DFT (PBE) predicts that La₃Re₂O₁₀ (C2/m) (-1.5% (001) biaxial strain) has a distance from oxygen to the furthest atom in its first coordination sphere of 2.053 Å and an out-of-plane strain ε⊥ for the (001) orientation of 2.043 %.

PBE0 gives In₂GaP₃ (Cc) (remark: doubtful: it includes the strain energy of another functional's geometry) a configurational energy (Imm2 ordering taken as zero) of -2.993 meV/atom.

PET-OMat-S (machine-learned potential) gives Ge2SbGaTe5 (P3m1) (remark: doubtful: it includes the strain energy of another functional's geometry) a formation energy per atom of -0.1 eV per atom.

DFT (PBE) predicts that CdZn₂Te₃ (P3m1) (external pressure of 2 GPa) has a computed Eg^dir of 0.853 eV.

PET-OMAD-S (machine-learned potential) gives YScAuGa (P-42m) a formation energy per atom of -0.7 eV per atom.

DFT (PBEsol) gives LuAgV4O12 (P-1) a volume of 15 Å3/atom.

DFT (PBEsol) gives monoclinic HfO₂ a ΔE relative to Pca21 of -21.44 meV/atom.

DFT-LDA predicts that fluorite-type CoSi2 (Fm-3m) (+1.5% uniaxial strain along [110]) (remark: without LO-TO splitting) has a highest-frequency Γ mode without LO–TO splitting of 353 1/cm.